DFT results

- Ag2AlBS4 (I-4): BSE on r²SCAN linear dichroism at the B 1s absorption edge 3.70 Mb
- Au2GaBS4 (I-4): BSE on r²SCAN linear dichroism at the B 1s absorption edge 0.97 Mb